Computed values

When HfZrO4 [I41/a] (+1% biaxial strain in the (001) plane) is calculated with r2SCAN meta-GGA, the unit-cell parameter a is 5.117 Å, the c lattice constant is 10.36 Å, the ρ_calc is 8.171 g cm⁻³, the mean NN distance is 2.061 Å, the distance from hafnium to the closest atom in its first coordination shell is 2.054 Å and the longest Hf–X distance (X = first-shell neighbor) is 2.054 Å.
When a sheet of HfZrSn4S12 (+2% uniaxial strain along a shortest lattice vector) is calculated with DFT (PBE), the unit-cell parameter a is 7.508 Å, the unit-cell parameter b is 9.772 Å, the mean NN distance is 2.591 Å, the z_max − z_min of the atomic positions is 2.950 Å, the distance from hafnium to the closest atom in its first coordination shell is 2.574 Å and the longest Hf–X distance (X = first-shell neighbor) is 2.591 Å.